Computed values

We ran r2SCAN meta-GGA on the Σ27 (115)[1-10] symmetric tilt grain boundary in rock-salt TiN and found that its shortest N-N contact is 2.82 Å, its min. N-Ti interatomic distance, d_min is 1.87 Å and its shortest Ti-Ti contact is 2.86 Å.